{"formula": "GaBAs₂", "sg": "P3m1, #156", "case": "(11-20)-oriented surface, 11.0 Å thick film", "xc": "hybrid DFT (HSE06)", "E_vac − E_VBM [eV]": 4.89}
{"formula": "MnSe2O5", "sg": "C2/c", "case": "(001) surface, 10.2 Å film", "xc": "DFT (PBEsol)", "E_vac − E_VBM [eV]": 4.47}
{"formula": "BaH₂TeO₂F₄", "sg": "Pmn2₁, #31", "case": "(100)-oriented surface, 16.4 Å thick film", "xc": "PBEsol+D3(BJ)", "E_vac − E_VBM [eV]": 6.91}
{"formula": "Rb₂CdSnCl₆", "sg": "R-3, #148", "case": "(10-10)-oriented surface, 8.7 Å thick film", "xc": "rVV10", "E_vac − E_VBM [eV]": 6.42}
{"formula": "InAl₄PAs₄", "sg": "Cm, #8", "case": "(010)-oriented surface, 8.1 Å thick film", "xc": "DFT (r2SCAN)", "E_vac − E_VBM [eV]": 5.62}
{"formula": "MgHgS2", "sg": "Cm", "case": "(010) surface, 5.7 Å film", "xc": "DFT (r2SCAN)", "E_vac − E_VBM [eV]": 5.91}
{"formula": "Ca2CdBi2", "sg": "Cmc21", "case": "(100) surface, 4.7 Å film", "xc": "DFT (PBEsol)", "E_vac − E_VBM [eV]": 4.43}
{"formula": "InAl3Sb4", "sg": "R3m", "case": "(11-20) surface, 8.8 Å film", "xc": "N12", "E_vac − E_VBM [eV]": 4.50}
{"formula": "HfZrTi₂Se₈", "case": "sheet", "xc": "rev-vdW-DF2", "E_vac − E_VBM [eV]": 5.49}
{"formula": "WSTe", "case": "sheet", "xc": "MS0", "E_vac − E_VBM [eV]": 5.08}
{"formula": "Ag₂AlBSe₄", "sg": "I-4, #82", "case": "(100)-oriented surface, 5.8 Å thick film", "xc": "DFT (PBEsol)", "E_vac − E_VBM [eV]": 5.84}
{"formula": "In₂Ti₂O₇", "sg": "C2/m, #12", "case": "(110)-oriented surface, 5.2 Å thick film", "xc": "WC", "E_vac − E_VBM [eV]": 6.92}